DFT results

Q: What does PBE give for K4TlI5 [C2/m]?
A: The ΔHf is -1.3 eV/atom.

Q: What does PBE give for Ca3Tm2S5 [R-3m]?
A: The ΔHf is -2.1 eV/atom.

Task: estimate the r2SCAN+rVV10 result for RbMnTe₂ [#119].
Answer: theoretical density 4.76 g/cc, energy relative to competing phases 138 meV per atom, cohesive energy Ec 3.06 eV/atom and total DOS at the Fermi energy 0.38 per eV per atom

Q: What does r2SCAN+rVV10 give for ordered FeSe₀.₅S₁.₅ [#7]?
A: The V/N is 14 Å³ per atom.